{"formula": "cubic Ca2PdPtH6", "sg": "Fm-3m", "xc": "HSE06", "calculated band-gap energy (incl. SOC) [eV]": 0.00}
{"formula": "RbKAl2Br8", "sg": "R-3", "xc": "r2SCAN+rVV10", "calculated direct gap Eg^dir [eV]": 5.02}
{"formula": "tetragonal TiVCrFe", "sg": "P4mm", "xc": "r²SCAN", "absorptive part of the interband relative permittivity at 3 eV": 25, "absorptive part of the interband relative permittivity at 5 eV": 9.4}
{"formula": "monoclinic Cs4PbO4", "sg": "P21/c", "xc": "r2SCAN+rVV10", "Cs 5p electron count per atom (filled states)": 5.9, "DOS-weighted average of E − E_VBM over occupied Cs 5p states [eV]": -7.45, "Pb 6s electron count per atom (filled states)": 1.2, "DOS-weighted average of E − E_VBM over occupied Pb 6s states [eV]": -7.12, "Pb 6p electron count per atom (filled states)": 1.1, "DOS-weighted average of E − E_VBM over occupied Pb 6p states [eV]": -1.84}